Computed values

Calculations on PtCs₂Cl₂Br₂ (No. 25) (-2% biaxial strain parallel to (001)) with PBEsol yield a wavenumber of the lowest-lying optical phonon at the Brillouin zone centre (negative if imaginary) of 50.70 cm⁻¹, a one-third of the trace of the high-frequency dielectric tensor of 2.930 and a polarization-averaged long-wavelength refractive index of 1.712.
With r2SCAN, we obtain for Cu₅Sr (No. 216) a volumetric mass density of 7.352 g/cm3, a mean nearest-neighbour (NN) spacing of 2.649 Å, a unit-cell edge length a of 7.155 Å and a mean first-shell distance at the Cu site of 2.716 Å.
Calculations on Li4AgAu3O4 (C2/m) with PBEsol yield a formation enthalpy of -0.9 eV atom⁻¹.
With r2SCAN, we obtain for C54-titanium disilicide (-1.6% biaxial strain parallel to (100)) an electrical resistivity at 300 K of 10 μΩ·cm. When unstrained TiSi2 (C54, Fddd) is measured, the resistivity is 15 μΩ cm (approximate).
With PBEsol, we obtain for LuTiSn (P4/nmm) (remark: without LO-TO splitting) a highest phonon wavenumber at q = 0 (without LO–TO splitting) of 245 cm⁻¹.
Calculations on Ba2CoGa (R3m) (-0.5% uniaxial strain along [11-20]) with PET-OMat-S (machine-learned potential) yield a wavenumber of the lowest-lying optical phonon at the Brillouin zone centre (negative if imaginary) of 41.95 cm⁻¹.
Calculations on Zn₄Cu₂Ag (No. 139) with r2SCAN yield a density of states within about 0.2 eV of the Fermi energy of 0.208 states/eV per atom.
With DD-r²SCANH, we obtain for SnNi₄SiO₈ (No. 216) a calculated electronic band gap of 3.4 eV.
Calculations on GaNaAs (No. 12) (-2% biaxial strain parallel to (001)) with HSE06 (remark: without LO-TO splitting) yield a highest phonon wavenumber at q = 0 (without LO–TO splitting) of 277 cm⁻¹.
With HSE06, we obtain for Ti₂MoHfN₄ (No. 47) (remark: doubtful: it includes the strain energy of another functional's geometry) a formation enthalpy of -1.4 eV atom⁻¹.
Calculations on AgCu2In (Ama2) with PBEsol yield a density of states within about 0.2 eV of the Fermi energy of 0.315 states/eV per atom, a polycrystalline shear modulus in the Voigt-Reuss-Hill approximation of 31.33 GPa, a Young's modulus E in the Hill approximation of 86.35 GPa, a Poisson's ratio (Hill) of 0.378, a longitudinal wave velocity of the polycrystalline aggregate of 4.078 km/s and an aggregate shear-wave velocity V_S of 1.805 km/s.
With PET-OMat-S (machine-learned potential), we obtain for Al₃RhIr₂ (No. 65) an atomic volume of 14 Å3/atom.